Calculated properties

Within GGA-PBEsol, MnIr3 in P4/mmm (+2.25% biaxial strain in the (110) plane, other dimensions held) (remark: not the ground state) is found to have a D(E) averaged from about 0.4 eV below to about 0.4 eV above EF of 1.049 states/eV per atom, a maximum phonon frequency at Γ (simulation cell) of 232.2 cm^-1, a largest atomic spin magnetic moment of 2.631 Bohr magnetons, an energy difference ΔE with respect to the unstrained lattice of 30.79 meV/atom and a mean biaxial stress (tension positive) of 15.23 GPa.

Within SG4, Ni5SbTe2 in I4/mmm, tetragonal is found to have a D(E) averaged from about 0.2 eV below to about 0.2 eV above EF of 0.711 states/eV per atom.

Within r2SCAN+rVV10, BaGeF in R-3m, rhombohedral is found to have a D(E) averaged from about 0.2 eV below to about 0.2 eV above EF of 0.086 states/eV per atom.

Cs2AgRhCl6 in P-3m1, trigonal was studied in DD-RSH-CAM+SOC, where its theoretical electronic band gap equals 5.13 eV.

yttrium orthoaluminate (YAlO3) in Imma, orthorhombic (-1% uniaxial strain along [100]) was studied in r²SCAN, where its energy difference ΔE with respect to the unstrained lattice equals 1.159 meV/atom and its uniaxial normal stress (compression negative) equals -3.691 GPa.

Within r²SCAN, RbO2Cl in Cmcm, orthorhombic (+1.8% shear strain between [001] and [100]) is found to have a lowest optical-branch frequency at the BZ center (negative for an imaginary mode) of 25.49 cm^-1, a ⟨ε∞⟩ of 2.454 and a zero-frequency electronic refractive index (directional average) of 1.567.

Within EAM (force field), MoAu6Al in P4/mmm, tetragonal (remark: not the ground state) is found to have a single-crystal elastic constant C44 of 40.28 GPa, a ν_VRH of 0.417, a longitudinal sound velocity vl (polycrystalline) of 3.327 km s⁻¹, a polycrystalline shear wave velocity of 1.255 km s⁻¹ and a Debye temperature from elastic wave velocities of 164.5 K.

ZrSi2Ge in I4/mmm, tetragonal was studied in HSE, where its D(E) averaged from about 0.2 eV below to about 0.2 eV above EF equals 0.455 states/eV per atom and its Fermi velocity averaged over the Fermi surface equals 6.045 10⁵ m/s.

BaYPd2P2 in P-3m1, trigonal was studied in HSE, where its lowest optical-branch frequency at the BZ center (negative for an imaginary mode) equals 74.12 cm^-1.

Within PET-OMat-S (machine-learned potential), BeZnTe2 in P-4m2 (-0.8% uniaxial strain along [110]) is found to have an energy difference ΔE with respect to the unstrained lattice of 0.240 meV/atom and a uniaxial normal stress (compression negative) of -0.391 GPa.

BaLaPt2Bi2 in P-3m1, trigonal was studied in SevenNet-0 (machine-learned potential), where its bulk modulus B0 equals 50 GPa.

Within r²SCAN, Al4P3As in P-4m2 (+2% biaxial strain in the (001) plane) is found to have a strain perpendicular to the (001) plane of -1.989 %.

Within BEEF-vdW, Heusler HfCo2Ga is found to have a lowest optical-branch frequency at the BZ center (negative for an imaginary mode) of 183.2 cm^-1.

Within PET-OMAD-S (machine-learned potential), Hf2B3C in Imm2, orthorhombic is found to have a formation energy per atom of -0.77 eV per atom.

Sn2CrMoS8 in P3m1, trigonal was studied in WC (remark: not the ground state; doubtful: it includes the strain energy of another functional's geometry), where its formation energy per atom equals -0.36 eV per atom.

kotulskite (palladium monotelluride) in P63/mmc, hexagonal (+0.5% biaxial strain in the (0001) plane) was studied in HSE, where its theoretical electronic band gap equals 0.00 eV. In the lab, unstrained PdTe (NiAs type, P63/mmc) shows a band gap of 0 eV (a metal, no gap).

Within GGA-PBEsol, MgSiAs2 in Pna21 is found to have a bulk modulus B0 of 62 GPa.

BaAgBiTe3 in P21/m was studied in GGA-PBEsol, where its bulk modulus B0 equals 32 GPa.

Within LDA, WNi4 in I4/m, tetragonal is found to have a D(E) averaged from about 0.2 eV below to about 0.2 eV above EF of 0.887 states/eV per atom.

Within r2SCAN0, galena (PbS) in Fm-3m (+2% biaxial strain in the (111) plane) is found to have a theoretical direct band gap of 1.680 eV, an energy difference ΔE with respect to the unstrained lattice of 5.221 meV/atom and a mean biaxial stress (tension positive) of 1.678 GPa. Measurements on unstrained PbS (rocksalt, Fm-3m) find a smallest direct gap of 0.41 eV (300 K, direct).

Within GGA-PBEsol, C49 titanium disilicide in Cmcm, orthorhombic is found to have a lowest optical-branch frequency at the BZ center (negative for an imaginary mode) of 196.7 cm^-1.

Within MACE-MPA-0 (machine-learned potential), Nb4ZnC2P in P-6m2, hexagonal (remark: without LO-TO splitting) is found to have a maximum zone-center phonon frequency (no LO-TO splitting) of 522 cm^-1.

Within WC, Sc2PtCuAl4 in Amm2, orthorhombic is found to have a D(E) averaged from about 0.2 eV below to about 0.2 eV above EF of 0.306 states/eV per atom.

TiPdP in P-62m, hexagonal (on the lattice of ScPdP) was studied in HSE, where its theoretical electronic band gap equals 0.00 eV.